Density, by material and method

### cubic perovskite BaThO3
| source | value | notes |
|---|---|---|
| DFT-r2SCAN | 7.24 g/cm³ | calculated |
| DFT-HSE06 | 7.29 g/cm³ | calculated |
| measured | 7.63 g/cm³ | cubic perovskite, theoretical density |

### 2H-SiC
| source | value | notes |
|---|---|---|
| DFT-HSE06 | 3.24 g/cm³ | calculated |
| DFT (LDA) | 3.282 g/cm³ | calculated |
| DFT-PBE | 3.17 g/cm³ | calculated |
| measured | 3.2 g/cm³ | 2H wurtzite, single crystal, X-ray density, X-ray diffraction |
| measured | 3.18 g/cm³ | α (2H), single crystal, whiskers |
| measured | 3.214 g/cm³ | 2H |
| measured | 3.2187 g/cm³ | 2H, 298 K, from lattice parameters |

### stannite Cu2MnSnS4 (I-42m)
| source | value | notes |
|---|---|---|
| DFT-r2SCAN | 4.38 g/cm³ | calculated |
| DFT-PBE | 4.305 g/cm³ | calculated |
| DFT-PBEsol | 4.542 g/cm³ | calculated |
| measured | 4.32 g/cm³ | tetragonal, X-ray density |
| measured | 4.38 g/cm³ | tetragonal |
| measured | 4.343 g/cm³ | tetragonal, X-ray density |

### sillenite-type Bi12TiO20
| source | value | notes |
|---|---|---|
| DFT-r2SCAN | 8.96 g/cm³ | calculated |
| r²SCAN+rVV10 | 9.17 g/cm³ | calculated |
| DFT-HSE06 | 8.9 g/cm³ | calculated |
| measured | 9074 kg/m³, or 9.074 g/cm³ | - |

### gittinsite (CaZrSi2O7)
| source | value | notes |
|---|---|---|
| DFT-PBE | 3.55 g/cm³ | calculated |
| DFT-HSE06 | 3.632 g/cm³ | calculated |
| DFT-r2SCAN | 3.64 g/cm³ | calculated |
| measured | 3.63 g/cm³ | gittinsite |

### Cu2MnGeS4 (Pmn21)
| source | value | notes |
|---|---|---|
| DFT-HSE06 | 4.07 g/cm³ | calculated |
| DFT-r2SCAN | 4.18 g/cm³ | calculated |
| DFT-PBE | 4.099 g/cm³ | calculated |
| measured | 4.11 g/cm³ | orthorhombic, X-ray density |
| measured | 4.087 g/cm³ | orthorhombic, X-ray density |
| measured | 4.0999 g/cm³ | orthorhombic, X-ray density |

### HgF (I4/mmm)
| source | value | notes |
|---|---|---|
| DFT-r2SCAN | 9.87 g/cm³ | calculated |
| optB86b-vdW | 9.69 g/cm³ | calculated |
| r²SCAN+rVV10 | 10.26 g/cm³ | calculated |
| measured | 8.7 g/cm³ | - |
| measured | 8.73 g/cm³ | given as specific gravity |

### ZrSnS3 (Pnma)
| source | value | notes |
|---|---|---|
| DFT-PBEsol | 4.4 g/cm³ | calculated |
| DFT-PBE | 3.99 g/cm³ | calculated |
| DFT-r2SCAN | 4.07 g/cm³ | calculated |
| measured | 4.302 g/cm³ | orthorhombic, calculated from X-ray cell |